GaSe multilayer of 4 layers with stacking sequence AbbA, BccB, CbbC, BccB, site letters run upward through the stack, cations lowercase and anions uppercase / rev-vdW-DF2 (remark: not checked against measurements; sensitive to the choice of valence shells) / areal binding energy per interlayer interface 15.53 meV/Å^2